a-Al2O3 slab with 7.2 surface OH per nm², bis(cyclopentadienyl)dihydridomolybdenum adsorbed on a full inhibitor layer of (dimethylamino)trimethylsilane (bound by SiMe3(NMe2) + H* → SiC3H9* + C2H7N; 2.7 per nm²), 1.11 nm² cell / rev-vdW-DF2//r²SCAN+rVV10 (remark: not checked against measurements; one patch of a glass that a learned potential made; the slab has a lower form) / molecular E_ads, negative for exothermic adsorption -0.59 eV
bare molybdenum(110), MoO2Cl2 adsorbed on a full inhibitor layer of hexamethyldisilazane (bound by SiMe3(NHSiMe3) → SiC3H10N* + SiC3H9*; 1.3 per nm²), 1.54 nm² cell / optB88-vdW//r²SCAN+rVV10 (remark: not checked against measurements; the adsorbed precursor is ionized, so this holds only at about one per cell) / molecular E_ads, negative for exothermic adsorption -0.67 eV
a-SiO2 slab with 4.1 surface OH per nm², (cyclopentadienyl)indium adsorbed on a full inhibitor layer of (dimethylamino)trimethylsilane (bound by SiMe3(NMe2) + H* → SiC3H9* + C2H7N; 2.8 per nm²), less one molecule per cell,, 1.45 nm² cell / optB88-vdW//r²SCAN+rVV10 (remark: not checked against measurements; one patch of a glass that a learned potential made; the slab has a lower form) / molecular E_ads, negative for exothermic adsorption -0.76 eV
bare ruthenium(0001), HfI4 adsorbed on a full inhibitor layer of acetylacetone (enol) (bound by Hacac → C5H7O2* + ½ H2; 2.5 per nm²), less one molecule per cell,, 1.57 nm² cell / optB88-vdW//r²SCAN+rVV10 (remark: not checked against measurements) / molecular E_ads, negative for exothermic adsorption -1.89 eV
bare copper(111), (ethylcyclopentadienyl)(pyrrolyl)ruthenium adsorbed, 0.88 nm² cell / optB88-vdW//r²SCAN+rVV10 (remark: not checked against measurements; a lower, reacted state exists; crowded by its periodic images) / molecular E_ads, negative for exothermic adsorption -1.49 eV
(0001) face of 4H-SiC with a single OH on every outermost silicon, HfCl4 adsorbed, 0.98 nm² cell / r²SCAN+rVV10 (remark: not checked against measurements; on the hexagonally stacked one of this polytype's two terraces) / molecular E_ads, negative for exothermic adsorption -1.12 eV
AlN(0001) with 75% of the surface Al atoms bearing NH2 and 25% bearing NH3, (1-ethyl-1,4-cyclohexadiene)(ethylbenzene)ruthenium adsorbed, 1.00 nm² cell / optB88-vdW//r²SCAN+rVV10 (remark: not checked against measurements; crowded by its periodic images; the polar slab has an unscreened field) / molecular E_ads, negative for exothermic adsorption -1.17 eV
bare platinum(111), tetrakis(ethylmethylamido)hafnium adsorbed, 1.07 nm² cell / optB88-vdW//r²SCAN+rVV10 (remark: not checked against measurements; crowded by its periodic images; its electronic state is in doubt) / molecular E_ads, negative for exothermic adsorption -3.65 eV
bare tungsten(110), isopropoxodimethylaluminium adsorbed on a full inhibitor layer of acetylacetone (enol) (bound by Hacac → C5H7O2* + ½ H2; 2.7 per nm²), less one molecule per cell,, 1.48 nm² cell / rev-vdW-DF2//r²SCAN+rVV10 (remark: not checked against measurements) / molecular E_ads, negative for exothermic adsorption -2.12 eV
bare TiN(100), tricarbonyl(trimethylenemethane)ruthenium adsorbed on a full inhibitor layer of N,N-dimethylaniline (bound by PhNMe2 → C8H10N* + ½ H2; 2.2 per nm²), less one molecule per cell,, 1.78 nm² cell / rev-vdW-DF2//r²SCAN+rVV10 (remark: not checked against measurements; its electronic state is in doubt) / molecular E_ads, negative for exothermic adsorption -0.80 eV
Si(100)-(2×1):H with one H per dimer atom, ethanol adsorbed, 1.18 nm² cell / rev-vdW-DF2//r²SCAN+rVV10 (remark: not checked against measurements) / molecular E_ads, negative for exothermic adsorption -0.30 eV
model Ru native oxide: disordered RuO2 overlayer on Ru(0001), 3.8 OH per nm², MoCl5 adsorbed on a full inhibitor layer of (dimethylamino)trimethylsilane (bound by SiMe3(NMe2) + H* → SiC3H9* + C2H7N; 2.5 per nm²), 1.57 nm² cell / rev-vdW-DF2//r²SCAN+rVV10 (remark: not checked against measurements; its electronic state is in doubt; one patch of a glass that a learned potential made) / molecular E_ads, negative for exothermic adsorption -0.60 eV
a-MoO3 with 4.1 OH/nm² (Mo native oxide model), HfCl4 adsorbed on a full inhibitor layer of butanethiol (bound by BuSH + OH* → C4H9S* + H2O; 4.1 per nm²), 1.46 nm² cell / rev-vdW-DF2//r²SCAN+rVV10 (remark: not checked against measurements; includes a rearrangement of the surface; one patch of a glass that a learned potential made) / molecular E_ads, negative for exothermic adsorption -0.40 eV
amorphous Si3N4 with surface densities of 4.3 NH2 and 4.3 NH per nm², (cyclopentadienyl)tris(dimethylamido)hafnium adsorbed on a full inhibitor layer of 2,2,6,6-tetramethyl-3,5-heptanedione (enol) (bound by Hthd + NH2* → C11H19O2* + NH3; 1.7 per nm²), less one molecule per cell,, 1.16 nm² cell / ωB97M-V//r²SCAN+rVV10 (remark: not checked against measurements; one patch of a glass that a learned potential made; the reference layer relaxed to a lower form; the slab has a lower form) / molecular E_ads, negative for exothermic adsorption -1.07 eV
hydroxylated monoclinic ZrO2(-111), with 4.5 bridging OH per nm², tricarbonyl(trimethylenemethane)ruthenium adsorbed on a full inhibitor layer of trimethoxy(propyl)silane (bound by Si(nPr)(OMe)3 + H* → SiC5H13O2* + CH4O; 2.3 per nm²), 1.33 nm² cell / ωB97M-V//r²SCAN+rVV10 (remark: not checked against measurements; includes a rearrangement of the surface) / molecular E_ads, negative for exothermic adsorption -0.56 eV
a-TiO2 slab with 4.1 surface OH per nm², H2 adsorbed on a full inhibitor layer of (dimethylamino)trimethylsilane (bound by SiMe3(NMe2) + H* → SiC3H9* + C2H7N; 3.4 per nm²), 1.46 nm² cell / HSE06-D3(BJ)//r²SCAN+rVV10 (remark: r2SCAN+rVV10 missed its lab check on layers' densities and losses; one patch of a glass that a learned potential made) / molecular E_ads, negative for exothermic adsorption -0.11 eV
a-Ta2O5 slab with 4.7 surface OH per nm², HfCl4 adsorbed on a full inhibitor layer of aniline (bound by aniline + OH* → C6H6N* + H2O; 3.9 per nm²), 1.27 nm² cell / optB88-vdW//r²SCAN+rVV10 (remark: not checked against measurements; one patch of a glass that a learned potential made; the slab has a lower form) / molecular E_ads, negative for exothermic adsorption -0.70 eV
bare CoSi2(111), ending in a Si-Co-Si trilayer, butanethiol adsorbed, 1.10 nm² cell / optB88-vdW//r²SCAN+rVV10 (remark: not checked against measurements) / molecular E_ads, negative for exothermic adsorption -1.11 eV
unpassivated, adsorbate-free p(2x2) Si0.5Ge0.5(100) with buckled surface dimers, SiH4 adsorbed, 1.22 nm² cell / optB88-vdW//r²SCAN+rVV10 (remark: not checked against measurements; one random arrangement of the alloy) / molecular E_ads, negative for exothermic adsorption -0.38 eV
bare cobalt(0001), bis(ethylcyclopentadienyl)ruthenium adsorbed on a full inhibitor layer of aniline (bound by aniline → C6H6N* + ½ H2; 2.0 per nm²), less one molecule per cell,, 1.47 nm² cell / optB88-vdW//r²SCAN+rVV10 (remark: not checked against measurements) / molecular E_ads, negative for exothermic adsorption -1.19 eV
a-HfO2 slab with 6.7 surface OH per nm², tricarbonyl(trimethylenemethane)ruthenium adsorbed on a full inhibitor layer of bis(dimethylamino)dimethylsilane (bound by SiMe2(NMe2)2 + H* → SiC4H12N* + C2H7N; 1.7 per nm²), 1.19 nm² cell / ωB97M-V//r²SCAN+rVV10 (remark: not checked against measurements; one patch of a glass that a learned potential made) / molecular E_ads, negative for exothermic adsorption -0.63 eV
Cu2O(100) with 5.6 bridging OH per nm² (a model of copper's native oxide), HfCl4 adsorbed on a full inhibitor layer of (dimethylamino)trimethylsilane (bound by SiMe3(NMe2) + H* → SiC3H9* + C2H7N; 2.8 per nm²), 1.43 nm² cell / optB88-vdW//r²SCAN+rVV10 (remark: not checked against measurements) / molecular E_ads, negative for exothermic adsorption -0.49 eV